Simulation summary

hexagonal AlN (aluminum nitride) in P63mc, no. 186, 1/3[1-100](0001) slip, glide set, electron-doped to 10×10²⁰ e⁻/cm³
functional: HSE06 on r2SCAN geometries
remark: not checked against measurements
unstable stacking fault energy γ_usf with relaxation only normal to the slip plane: 2274 mJ/m²
generalised stacking fault energy at complete slip, with relaxation restricted to the normal direction: -33.3 mJ/m²